First-principles data

When a Cd vacancy defect in Cd$_{2}$GeSiP$_{4}$ [I$\bar{4}$] (2c position, (x, y, z) = (0, 0.5, 0.25)) is calculated with r2SCAN with HSE06 band edges (remark: further charges may be stable), the free-to-bound emission linewidth at 300 K (electron capture in charge state +2) is 0.31 eV.